## rock-salt MgO, F-on-O substitution adjacent to a vacant O site, q = +1
r²SCAN results
remark: such values missed their lab check, which had only other elements; the frozen core may make Mg's shifts 10 to 20% too large
Mg 2p binding-energy shift from the defect-free crystal in the initial-state approximation (average of 2 atoms 1.6 Å from the defect center): 0.69 eV
mean Mg 2p BE shift vs. defect-free bulk in the initial-state approximation (2 atoms 2.6 Å from the defect centre, lower-valued of 2 groups at this distance): 0.35 eV
average initial-state Mg 2p core-level shift (CLS, binding-energy scale) from pristine bulk for 2 atoms in the shell 2.6 Å from the defect center, higher in value of the shell's 2 environments: 0.69 eV
mean Mg 2p BE shift vs. defect-free bulk in the initial-state approximation (2 atoms 3.4 Å from the defect centre, lower-valued of 2 groups at this distance): 0.35 eV
average initial-state Mg 2p core-level shift (CLS, binding-energy scale) from pristine bulk for 2 atoms in the shell 3.4 Å from the defect center, higher in value of the shell's 2 environments: 0.66 eV